r²SCAN predicts that Hf$_{3}$RuPd$_{2}$ [P4/mmm] has a density of states within about 0.2 eV of the Fermi level of 0.626 states/eV per atom.
HSE06 gives the (010) surface of Ni$_{3}$Sb$_{2}$As$_{2}$ [P2$_{1}$/c] (film thickness 9.5 Å) a density of states within about 0.2 eV of the Fermi level of 0.383 states/eV per atom.
BEEF-vdW predicts that BaCaLa [P4/nmm] has a density of states within about 0.2 eV of the Fermi level of 1.491 states/eV per atom.
HSE06 gives the (110) surface of AuInSb [F$\bar{4}$3m] (film thickness 4.7 Å) a density of states within about 0.2 eV of the Fermi level of 0.365 states/eV per atom.